Computed values

Calculations on the reaction CoCp(CO)* → Co(CO)* + (Cp)* on Si-terminated CoSi2(111) with rev-vdW-DF2 yield a Co-C distance in the transition state (breaking bond) of 3.13 Å, a magnitude of the transition state's imaginary frequency (rigid slab) of 13 cm-1, a net Bader charge on the adsorbate in the transition state of -0.75 e and a zero-point correction to the forward barrier of 0.00 eV. With rev-vdW-DF2, we obtain for the Co(CO)(NO)* fragmentation step giving Co(NO)* + CO* on a CoSi(100) slab with an Co/Si mixed termination a Co-C distance in the transition state (breaking bond) of 3.05 Å, a magnitude of the transition state's imaginary frequency (rigid slab) of 95 cm-1, a net Bader charge on the adsorbate in the transition state of -0.38 e and a zero-point correction to the forward barrier of -0.02 eV. With rev-vdW-DF2, we obtain for Co(CH2CHCH2)(CO)(a) → Co(CO)(a) + CH2CHCH2(a) on the cobalt (0001) surface (remark: DFT didn't follow the whole path) a Co-C distance in the transition state (breaking bond) of 2.97 Å, a magnitude of the transition state's imaginary frequency (rigid slab) of 155 cm-1, a net Bader charge on the adsorbate in the transition state of -0.89 e and a zero-point correction to the forward barrier of -0.05 eV. Calculations on the reaction CoCp2* → Co(Cp)* + (Cp)* on Al/Co-terminated CoAl(110) with rev-vdW-DF2 (remark: the saddle has no imaginary mode on a rigid slab; DFT didn't follow the whole path) yield a Co-C distance in the transition state (breaking bond) of 2.02 Å, a net Bader charge on the adsorbate in the transition state of -0.78 e and a zero-point correction to the forward barrier of -0.02 eV.